DFT results

AgO₄VZn, (100)-oriented film, roughly 8 angstroms thick
functional: LDA
calculated E_gap: 1.95 eV

Sr3Bi2 in R-3c, neutral H interstitial, 30-atom cell
functional: r2SCAN
maximum host-atom displacement Δr_max: 0.523 Å